Computed values

* LaAuGa2Al4 [P4/mmm, tetragonal]: r2SCAN E_form -0.55 eV per atom
* Ti8In [I4/mmm]: WC (remark: doubtful: it includes the strain energy of another functional's geometry) E_form -0.07 eV per atom
* SrPt2In2 [C2/m, monoclinic]: HSE06 (remark: doubtful: it includes the strain energy of another functional's geometry) E_form -0.78 eV per atom
* BaMgCu2Si2 [P-3m1, trigonal]: PET-OMAD-S (machine-learned potential) E_form -0.29 eV per atom
* Fe4Si3Ge [Im-3m, cubic]: r2SCAN E_form -0.10 eV per atom
* Pt8Ge [I4/mmm, tetragonal]: PBEsol E_form -0.11 eV per atom
* Sr2Pt2In [C2/c]: vdW-DF3-opt2 (remark: doubtful: it includes the strain energy of another functional's geometry) E_form -0.85 eV per atom
* In2B2PAs3 [Cm, monoclinic]: r2SCAN+D3(BJ)-ATM E_form 0.09 eV per atom
* Lu2NbVO8 [C2, monoclinic]: r2SCAN (remark: doubtful: it includes the strain energy of another functional's geometry) E_form -3.36 eV per atom
* InGaSe2 [Pmm2, orthorhombic], ultrathin sheet, 1L: LDA (remark: doubtful: it includes the strain energy of another functional's geometry) E_form -0.48 eV per atom
* V2NiCu [P4/mmm, tetragonal]: PBEsol E_form -0.05 eV per atom
* PtAu2 [P-3m1, trigonal]: PET-OMat-S (machine-learned potential) E_form 0.00 eV per atom
* MgMnIn4Se7S [Cm, monoclinic]: PBEsol E_form -0.57 eV per atom
* Hf2NbAl [Cmcm, orthorhombic]: HSE06 (remark: doubtful: it includes the strain energy of another functional's geometry) E_form -0.23 eV per atom
* PbSnO3 [R-3]: r2SCAN E_form -1.62 eV per atom
* Cr12Pd3Rh [Fm-3, cubic]: PBEsol E_form 0.17 eV per atom
* Sc3PdGa2 [P4/mmm]: MS0 (remark: doubtful: it includes the strain energy of another functional's geometry) E_form -0.77 eV per atom
* InGa3P3Sb [Pm, monoclinic]: MACE-MPA-0+D3(BJ) (machine-learned potential) E_form -0.21 eV per atom
* Zn4HfSn3O12 [P-1, triclinic]: r2SCAN E_form -2.03 eV per atom
* Li6Nb2O7 [P-1, triclinic]: LDA (remark: doubtful: it includes the strain energy of another functional's geometry) E_form -2.55 eV per atom
* CaSn2Bi2 [Cmcm, orthorhombic]: r2SCAN (remark: doubtful: it includes the strain energy of another functional's geometry) E_form -0.24 eV per atom
* TaV5Cr2 [I4/mmm, tetragonal]: PBEsol E_form 0.00 eV per atom
* Cu4GaTe5 [R3m]: PBEsol E_form -0.06 eV per atom
* K2OsO2F4 [C2/m, monoclinic]: LDA (remark: doubtful: it includes the strain energy of another functional's geometry) E_form -2.23 eV per atom
* Y6Ag4AlGa [C2/m, monoclinic]: optB88-vdW (remark: doubtful: it includes the strain energy of another functional's geometry) E_form -0.44 eV per atom
* HfTa2Ge2 [P4/mbm, tetragonal]: PBEsol E_form -0.49 eV per atom
* Tl4ZrSe4 [C2/m, monoclinic]: TM (remark: doubtful: it includes the strain energy of another functional's geometry) E_form -0.72 eV per atom
* Ti6As2O [C2/m, monoclinic]: MACE-MPA-0 (machine-learned potential) E_form -1.15 eV per atom
* TaWS3Se [Cm]: rev-vdW-DF2 (remark: doubtful: it includes the strain energy of another functional's geometry) E_form -0.96 eV per atom
* TlInCuCl2Br2 [Cmcm, orthorhombic]: r2SCAN (remark: doubtful: it includes the strain energy of another functional's geometry) E_form -0.85 eV per atom
* Ge7Sb [R3m, rhombohedral]: r2SCAN+SOC E_form 0.39 eV per atom
* CaScSe2 [P4/nmm, tetragonal]: r2SCAN E_form -2.02 eV per atom